Calculated properties

| formula | symmetry | system | functional | remark | result |
|---|---|---|---|---|---|
| Na3Sc3Ag6As4P2 | P321 | neutral Ag-on-As antisite (next to 6 Ag and 3 Na), 36-atom cell | LDA | doubtful | net spin moment of the cell 0.000 μB; largest spin moment on one atom 0.000 μB |
| 4H-SiC | - | N atom occupying a C lattice site (N_C) (site 2 of 2), on 1 of 16 sublattice sites | LDA | doubtful | net spin moment of the cell 0.187 μB; largest spin moment on one atom 0.013 μB |
| rhombohedral LaCrO3 | - | Ga atom occupying a Cr lattice site (Ga_Cr), on 1 of 8 sublattice sites | PBEsol | - | net spin moment of the cell 3 μB; largest spin moment on one atom 2.578 μB |
| NaFeO2 | #12 | Ca atom occupying a Na lattice site (Ca_Na), on 1 of 8 sublattice sites | LDA+U | - | net spin moment of the cell 1 μB; largest spin moment on one atom 4.175 μB |
| ordered Si0.25Ge0.75O2 | #5 | Al atom occupying a Si lattice site (Al_Si), on 1 of 4 sublattice sites | r2SCAN | - | net spin moment of the cell 1 μB; largest spin moment on one atom 0.187 μB |
| HfGe2SiO8 | #3 | neutral Ge monovacancy (V_Ge) (site 1 of 2), 24-atom supercell | r2SCAN+rVV10 | - | net spin moment of the cell 4 μB; largest spin moment on one atom 0.615 μB |
| ordered In0.5Ga0.25Al0.25N | #6 | neutral N monovacancy (V_N) (next to 1 Al), 32-atom supercell | PBE | doubtful | net spin moment of the cell 0.402 μB; largest spin moment on one atom 0.045 μB |
| perovskite BaSnO3 | - | vanadium atom occupying a Sn lattice site, 25% V-doped | PBE+U | - | net spin moment of the cell 1 μB; largest spin moment on one atom 0.995 μB |
| InAlPAs | R3m | neutral As vacancy (next to 3 Al and 1 In), 32-atom cell | PBE | doubtful: the moment doesn't fit the electron count, so bands are partly filled on this k-mesh | net spin moment of the cell 0.857 μB; largest spin moment on one atom 0.051 μB |
| zinc-blende SnC | #216 | B atom occupying a C lattice site (B_C), 25% B-doped | rSCAN | doubtful | net spin moment of the cell 0.312 μB; largest spin moment on one atom 0.029 μB |
| PdCrO2 | C2/m | neutral B interstitial, 32-atom cell | HSE06 | - | net spin moment of the cell 1.912 μB; largest spin moment on one atom 2.333 μB |
| ZrPtS2Se2 | - | I atom occupying a S lattice site (I_S) (next to 1 Pt and 2 Zr) in a sheet, 8.33% I-doped | LDA | - | net spin moment of the cell 0.984 μB; largest spin moment on one atom 0.146 μB |
| α-AgGaO2 | - | neutral Ga monovacancy (V_Ga), 28-atom supercell | PBEsol | doubtful | net spin moment of the cell 0.306 μB; largest spin moment on one atom 0.025 μB |
| AlB3P4 | P-43m | neutral B vacancy, 32-atom cell | PBEsol | doubtful: the moment doesn't fit the electron count, so bands are partly filled on this k-mesh | net spin moment of the cell 0.778 μB; largest spin moment on one atom 0.055 μB |
| ordered MgS0.5Se0.5 | #115 | Sb atom occupying a Se lattice site (Sb_Se), on 1 of 8 sublattice sites | r2SCAN | - | net spin moment of the cell 0.998 μB; largest spin moment on one atom 0.286 μB |
| MgZnSi2O6 | R3 | V substituting for Si (site 1 of 2), 1 in 8 | PBEsol+U | - | net spin moment of the cell 0.999 μB; largest spin moment on one atom 0.995 μB |
| HfSn3S8 | #8 | Sb atom occupying a Sn lattice site (Sb_Sn) (site 3 of 3), on 1 of 6 sublattice sites | LDA | doubtful: the moment doesn't fit the electron count, so bands are partly filled on this k-mesh | net spin moment of the cell 0.557 μB; largest spin moment on one atom 0.087 μB |
| Pb2ZrTiO6 | I4mm | N substituting for O (site 1 of 3), 16.7% N | PBEsol | - | net spin moment of the cell 0.981 μB |
| Ba2NbRuO6 | #225 | La atom occupying a Ba lattice site (La_Ba), on 1 of 8 sublattice sites | r2SCAN | - | net spin moment of the cell 2.999 μB; largest spin moment on one atom 0.491 μB |
| CuPt-ordered In2PAs | R3m | neutral In-on-P antisite, 28-atom cell | HSE06 | doubtful | net spin moment of the cell 0.003 μB |
| ordered Na0.5Li0.5Cl0.5Br0.5 | #160 | neutral Li monovacancy (V_Li), 28-atom supercell | PBE | - | net spin moment of the cell 0.996 μB; largest spin moment on one atom 0.120 μB |
| Cu2InAlO4 | R-3m | Hg substituting for In, 1 in 4 | PBEsol | - | net spin moment of the cell 0.999 μB; largest spin moment on one atom 0.085 μB |
| hexagonal alpha-Al2S3 | - | neutral Al monovacancy (V_Al) (5-fold site), 30-atom supercell | PBE | - | net spin moment of the cell 1 μB; largest spin moment on one atom 0.289 μB |
| GeSi2N4 | #6 | In atom occupying a Si lattice site (In_Si) (site 4 of 4), on 1 of 8 sublattice sites | PBE | doubtful: the moment doesn't fit the electron count, so bands are partly filled on this k-mesh | net spin moment of the cell 0.870 μB; largest spin moment on one atom 0.141 μB |
| Au3PS3 | #161 | neutral P monovacancy (V_P), 28-atom supercell | PBEsol | doubtful: the moment doesn't fit the electron count, so bands are partly filled on this k-mesh | net spin moment of the cell 1.221 μB; largest spin moment on one atom 0.141 μB |
| Ba2ScTaO6 | #38 | P atom occupying an O lattice site (P_O) (next to 2 Ta), 8.33% P-doped | PBE | - | net spin moment of the cell 0.934 μB; largest spin moment on one atom 0.357 μB |
| ordered Mg0.5Cd0.25Zn0.25Te | #156 | In atom occupying a Zn lattice site (In_Zn), on 1 of 4 sublattice sites | PBEsol | doubtful: the moment doesn't fit the electron count, so bands are partly filled on this k-mesh | net spin moment of the cell 0.667 μB; largest spin moment on one atom 0.152 μB |
| Mg3SSe2 | #164 | Al atom occupying a Mg lattice site (Al_Mg) (next to 6 Se), 16.7% Al-doped | LDA | doubtful | net spin moment of the cell 0.001 μB; largest spin moment on one atom 0.000 μB |
| ordered Al0.6Ga0.4P0.6As0.4 | #8 | neutral Al monovacancy (V_Al) (next to 4 As), 30-atom supercell | PBEsol | doubtful | net spin moment of the cell 0.237 μB; largest spin moment on one atom 0.033 μB |
| ordered AlP0.25As0.25Sb0.5 | #160 | neutral As monovacancy (V_As), 32-atom supercell | PBE+D3 | doubtful | net spin moment of the cell 0.001 μB; largest spin moment on one atom 0.000 μB |
| BiSb3Se4Te2 | - | Br atom occupying a Se lattice site (Br_Se) (site 4 of 4) in a sheet, on 1 of 8 sublattice sites | HSE06 | doubtful | net spin moment of the cell 0.500 μB; largest spin moment on one atom 0.044 μB |
| hexagonal La2O3 | #164 | N atom occupying an O lattice site (N_O) (6-fold site), +1.5% (0001) epitaxial strain, dopant fraction 1/18 | PBE | - | net spin moment of the cell 1 μB; largest spin moment on one atom 0.756 μB |